Crystal & Space group & System & Method & Energy relative to the Cmc21 order with 44% unlike pairs [meV/atom] \\
\hline
Ga$_2$AlP$_3$ & Cmc2$_1$ & ordered, space group Cmc21, 56% unlike pairs & MACE-MPA-0 (machine-learned potential) & 0.144 \\